First-principles data

Q: What does r2SCAN+D3(BJ)-ATM give for a (10-10) slab of Pt2Al3 (space group P-3m1) (3.6 Å film)?
A: The work function is 4.62 eV.

Task: estimate the DFT-PBEsol result for the (11-20) surface of PdGa2Al2Ge (space group R3m) (8.6 Å film).
Answer: work function 4.49 eV

Task: estimate the DFT (LDA) result for a (11-20) slab of Ti2CN (space group R-3m) (8.9 Å film).
Answer: work function 3.96 eV

Task: estimate the DFT-r2SCAN result for a (001) slab of FeCo2 (space group Cmcm) (10.2 Å film).
Answer: work function 5.02 eV

Q: What does DFT-PBE give for a (110) slab of Ni2Cu3 (space group I4/mmm) (5.3 Å film)?
A: The work function is 4.70 eV.

Task: estimate the DFT-PBEsol result for the (10-10) surface of Hf2TiC3 (space group P-3m1) (8.3 Å film).
Answer: work function 3.68 eV

Q: What does DFT-r2SCAN give for a (11-20)-oriented slab of LiPd (about 10 Å thick, with Cd for the outermost Li)?
A: The work function is 4.26 eV.

Task: estimate the DFT (LDA) result for a (110) slab of fluorite-type cobalt disilicide (3.8 Å film).
Answer: work function 4.98 eV
As measured, CoSi2 (Fm-3m) has a work function of 4.4 eV (approximate mid-value of reported values).

Task: estimate the DFT-PBE result for a (110) slab of half-Heusler LuAuSn (11.8 Å film).
Answer: work function 4.06 eV

Q: What does DFT-HSE06 give for a (11-20)-oriented slab of tantalum nitride (about 10 Å thick) (remark: doubtful: this k-mesh is coarse for a metal)?
A: The work function is 4.73 eV.

Task: estimate the DFT-PBEsol result for a (11-20) slab of chromium(III) telluride (space group R-3) (6.8 Å film).
Answer: work function 4.91 eV

Task: estimate the DFT-r2SCAN result for a (11-20) slab of La3ScGe3 (space group P-6m2) (4.7 Å film).
Answer: work function 2.83 eV

Task: estimate the DFT-PBE result for a (110) slab of ordered Hf0.5Ti0.5C (space group P4/mmm) (6.7 Å film).
Answer: work function 4.08 eV

Task: estimate the DFT-PBE result for the (100) surface of SrHfRu2Ge2 (space group Pmn21) (6.6 Å film).
Answer: work function 3.30 eV

Task: estimate the DFT (LDA) result for a (110)-oriented slab of tin (about 12 Å thick, with Si for the outermost Sn).
Answer: work function 4.92 eV

Task: estimate the DFT-r2SCAN result for a (010)-oriented slab of Fe2Co (about 8 Å thick ({110} on the underlying cubic axes)).
Answer: work function 4.97 eV